Computed values

Compound	Symmetry	Case	Functional	Result
Cu2Al2Se3S	C2	(110) surface plane, S termination above Al and, on the other side, Cu termination above Se	r²SCAN	surface energy averaged over both terminations 0.51 J m⁻²; average tensile surface stress (τ11 + τ22)/2 -0.1 N/m
α-CaAlF5	C2/c	(110) surface, ending in F over F and F and, on the other side, ending in F over F and Ca	r²SCAN	surface energy averaged over both terminations 0.85 J m⁻²; occupied surface-state energy relative to the VBM 1.81 eV; E_CBM − ESS (lowest unoccupied surface state) 0.55 eV; average tensile surface stress (τ11 + τ22)/2 -0.1 N/m
Heusler Co2MnSb	Fm-3m	(111) surface plane, Mn termination above Co and, on the other side, Co termination above Sb	r²SCAN	surface energy averaged over both terminations 2.08 J m⁻²; average tensile surface stress (τ11 + τ22)/2 1.3 N/m
LiRhIn2	Fm-3m	(100) surface plane, LiRh termination above 2 In and, on the other side, 2 In termination above LiRh	r²SCAN	surface energy averaged over both terminations 1.28 J m⁻²; average tensile surface stress (τ11 + τ22)/2 0.9 N/m
Na3Sr3GaP4	P63mc	(0001) surface, ending in 3 Na over 3 P and, on the other side, ending in P over 3 Sr	r²SCAN+rVV10	surface energy averaged over both terminations 0.93 J m⁻²; average tensile surface stress (τ11 + τ22)/2 0.4 N/m
Ge3N4	P31c	(11-20) surface, ending in half a plane of N over Ge	r²SCAN	surface energy averaged over both terminations 2.03 J m⁻²; occupied surface-state energy relative to the VBM 1.05 eV; E_CBM − ESS (lowest unoccupied surface state) 1.13 eV; average tensile surface stress (τ11 + τ22)/2 1.4 N/m
η-Nb3Fe3N	-	(110) surface plane, a half layer of Fe termination above 2 Nb and, on the other side, a half layer of Fe termination above Nb2Fe3N	r²SCAN	surface energy averaged over both terminations 2.65 J m⁻²; average tensile surface stress (τ11 + τ22)/2 1.9 N/m
Ba2Al7Si	P-4m2	(001) surface plane, Al termination above AlSi and, on the other side, Ba termination above Al and 2 Al	r²SCAN	surface energy averaged over both terminations 1.05 J m⁻²; average tensile surface stress (τ11 + τ22)/2 0.8 N/m
Pd5GaP	P4/mmm	(100) surface plane, Pd3P termination above Pd2Ga and, on the other side, Pd2Ga termination above Pd3P	r²SCAN	surface energy averaged over both terminations 1.47 J m⁻²; average tensile surface stress (τ11 + τ22)/2 1.6 N/m
Al2Ti5N3	R-3m	(0001) surface plane, Ti termination above N and Ti and, on the other side, Al termination above Ti, N and Ti	r²SCAN	surface energy averaged over both terminations 2.44 J m⁻²; average tensile surface stress (τ11 + τ22)/2 1.2 N/m
MoMnAs2	Pmn2_1	(011) surface plane, As termination above As and 2 Mn and, on the other side, As termination above As and 2 Mo	r²SCAN	surface energy averaged over both terminations 1.12 J m⁻²; average tensile surface stress (τ11 + τ22)/2 2.1 N/m
Sr2PdAuIn4	Amm2	(001) surface, ending in Sr over 2 In and Pd and, on the other side, ending in Sr over 2 In and Au	r²SCAN	surface energy averaged over both terminations 0.63 J m⁻²; average tensile surface stress (τ11 + τ22)/2 0.4 N/m